Computed values

CaIn2Te4 [I422] was studied in r²SCAN+rVV10, where its frequency of the highest phonon mode equals 201 cm⁻¹, its average phonon frequency ⟨ω⟩ equals 100 cm⁻¹, its Debye temperature from the mean phonon frequency equals 191 K, its largest phonon band gap equals 0 cm⁻¹, its energy of zero-point lattice vibrations equals 18.5 meV/atom and its cv at 298 K equals 0.219 J/g·K.